DFT results

formula	space group	case	method	result
Y₆As₂SbBi₃	P-1, #2	-	MS0	DOS near EF (about ±0.4 eV) 0.155 states/eV per atom
GeSi₃C₃Sn	P3m1, #156	neutral silicon on the germanium site (site 1 of 2), supercell size: 48 atoms	PBEsol	DOS near EF (about ±0.4 eV) 0.160 states/eV per atom
CaCu₄P₂	R-3m, #166	-	r²SCAN+rVV10	DOS near EF (about ±0.4 eV) 0.182 states/eV per atom
Rh3Ga2Al2	R-3m	Pb substituting for Al, 1 in 8	PBEsol	substitutional energy 2.57 eV